Simulation summary

At the r2SCAN level, N bound to the Au vacancy in purple plague (Fm-3m) (N at a site neighboring 4 Al) (remark: rough, from a coarse k-mesh) shows a relaxation volume of -8.5 Å^3.

According to RPBE//r2SCAN+rVV10, the reaction SnCl4(g) + H* → SnCl3* + HCl(g) (exchange with a surface group; the two bonds swap partners) at a surface Si atom on hydrogen-terminated Si(111) surface (computational cell spanning 1.15 nm^2) (remark: not checked against measurements) has a ΔE_ads of the pre-reaction complex (negative when bound) of 0.20 eV.